DFT results

formula  space group  case  theory  lattice thermal conductivity κ_L of an individual 100 nm crystallite along the a axis [W/mK]  κ_L along b in a single 100 nm grain [W/mK]  lattice thermal conductivity along the c axis within a single 100 nm grain [W/mK]
Sr₅As₂OSe  Cmc2₁, No. 36  600 K  r2SCAN+rVV10  1.0  0.57  0.54